Formula, Space group, Case, Method, Remark, Dipolar ⁹³Nb hyperfine coupling T (A∥ = A_iso + 2T) [MHz]
monoclinic ZrO2, P21/c, "Nb on Zr's site next to a vacancy of O, charge +2, spin 1/2, on the O site with 3 Zr at a mean 2.09 Å, about C1 symmetry, nucleus: Nb with 6 O at 1.93 to 2.24 Å, part of the defect and with the most spin", r²SCAN on HSE06 geometries, "transition-metal guests' couplings missed their lab check; the orbital term is left out, and may be large; in a test radical the isotropic part was over 25% off the all-electron value", -75.6